Computed values

Ba2FePbO6 (Fm-3m), at 12 GPa / HSE12s (remark: not the ground state) / calculated bandgap energy: 0.00 eV
FeLa (Cmcm, No. 63), same cell size and shape as LaPd / HISS / calculated bandgap energy: 0.00 eV
AgBiCa (P63mc, No. 186), at 2 GPa / r2SCANh / calculated bandgap energy: 0.43 eV
As4Fe2MoW (Pm, No. 6) / PBEsol / calculated bandgap energy: 0.00 eV
Ca2Ge3MgPt4 (P-4m2, No. 115), (110)-plane biaxial strain: -3%, cell clamped out of plane / HSE06 / calculated bandgap energy: 0.00 eV
Ge3PdSr (I4mm, No. 107) / BEEF-vdW / calculated bandgap energy: 0.00 eV; vs experimental value: band gap = 0 eV (BaNiSn3 type, a metal, no gap)
SSbScTe2 (Cm, No. 8) / PBEsol / calculated bandgap energy: 0.00 eV
Cu2Sn2Te3 (P21/c, No. 14), at 2 GPa / r2SCAN / calculated bandgap energy: 0.00 eV